compound & space group & system & method & remark & result \\
\hline
FeCoPt₂ & Pmmm & (110) surface plane, 6.5 Å thick layer & BLYP & - & magnetic moment 1.4 μ_B/atom \\
Cs₂Pb₂Br₃Cl₃ & Fmmm & - & GGA-PBEsol & doubtful: the cell and its end members may not have kept one structure & alloy formation enthalpy from the Pm3̄m parent compounds CsPbBr₃ and CsPbCl₃ 1.966 meV per atom \\
Fe₂SbAsS₂ & Pc & (010) surface plane, 17.4 Å thick layer & LDA & doubtful & E_vac − E_CBM 4.7 eV \\
TiMoS₄ & P6̄m2 & Tiᵢ[0], 24-site supercell & revPBE & - & near-Fermi-level density of states (DOS, window half-width ≈ 0.4 eV) 0.409 states/eV per atom \\
Al2S3 & R-3c & (0001) surface, 8.2 Å film & GGA-PBEsol & - & IP 7.0 eV \\
MgCdSe₂ & Pmn2₁ & (110) surface plane, 7.6 Å thick layer & GGA-PBEsol & - & mean nearest-neighbour distance 2.479 Å; z_max − z_min of the slab's atomic positions 6.939 Å; closest atom–atom distance 2.390 Å \\
ZrTaCN & P3m1 & - & MACE-MPA-0 (machine-learned potential) & - & K0 282 GPa \\
MgZnSn₂O₆ & R3 & Sn_Zn[0], 40-site supercell & GGA-PBEsol & doubtful: the result may have an error that comes from the set-up or the analysis & average outward breathing displacement of the defect's nearest neighbours 0.214 Å \\
HgZn₂S₂Se & P3m1 & Au_Hg (next to 1 S and 3 Se), substituted fraction x = 1/6 & LDA & doubtful & total spin moment ms of the cell 0.092 μB; highest spin moment of any atom 0.008 μB \\
PtNiGeSi & Pmn2₁ & (100) surface plane, 3.5 Å thick layer & GGA-PBE & - & work function 4.8 eV \\
BaSrRh4Ge4 & C2/m & neutral Ge vacancy (site 2 of 2), 30-atom cell, from the pure elements & GGA-PBEsol & - & formation energy 2.9 eV \\
Li₂TaNbO₆ & R3 & Liᵢ[0], 40-site supercell & GGA-PBEsol & - & maximum change in position of a host atom 0.437 Å \\
Mg₂Cd₂HgTeSe₄ & C2 & (100) surface plane, 19.4 Å thick layer & GGA-PBEsol & doubtful: the cells may differ in a second way, such as a distortion that only some of them made, so their differences needn't come from the stated change & IP 5.6 eV \\
InGa3AlBP6 & P1 & - & r²SCAN+D3(BJ)-ATM & doubtful: it includes the strain energy of another functional's geometry & E_form -0.4 eV atom⁻¹ \\
Mg₂ZnO₃ & C2/m & V_O[0] (next to 6 Mg), biaxially strained by -1% in the (112̄0) plane ({110} in cubic notation), cell of 24 atoms, elemental reference states & GGA-PBEsol & - & formation energy 6.8 eV \\
NiGe & - & (100) film, about 8 Å thick & r²SCAN & - & work function 4.7 eV \\